First-principles data

When O/Ru(0001) at +2% strain after exposure to 10 L of O2 at 450 K is calculated with kinetic Monte Carlo on PET-MAD (a learned potential), the atomic oxygen coverage Θ is 0.72 ML. We ran kinetic Monte Carlo on r2SCAN (VASP, hop ceiling: 10) on oxygen adsorbed on Rh(111) after dosing 30 L O2 at 300 K and found that its atomic oxygen coverage Θ is 0.33 ML. We ran kinetic Monte Carlo on PET-MAD (a learned potential) on oxygen adsorbed on W(110) after dosing 1000 L O2 at 350 K and found that its atomic oxygen coverage Θ is 0.75 ML. When the monolayer Pd/Au(111) surface with oxygen adsorbed from 1000 L of O2 at 350 K is calculated with kinetic Monte Carlo on r2SCAN (our DFT code), the atomic oxygen coverage Θ is 0.24 ML. We ran kinetic Monte Carlo on PET-MAD (a learned potential) on the monolayer Rh/Ir(111) surface with oxygen adsorbed from 1000 L of O2 at 250 K and found that its atomic oxygen coverage Θ is 0.77 ML. When the monolayer Pt/Ru(0001) surface with oxygen adsorbed from 30 L of O2 at 400 K is calculated with kinetic Monte Carlo on BEEF-vdW (VASP), the atomic oxygen coverage Θ is 0.00 ML.